orthorhombic SrCa2Cr3Ni3P6 [F222, No. 22] by PBEsol+DMFT => largest long-lived d-shell local moment in the paramagnetic state 0.673 Bohr magnetons, maximum short-time (τ = 0) d-shell moment 2.076 Bohr magnetons, m*/m_band 1.472